Simulation summary

When Pb5Mg2Se2Te5 (R3m) (+1% biaxial strain in the (0001) plane) is calculated with GFN1-xTB (tight binding), the volume is 26.6 Å³ per atom.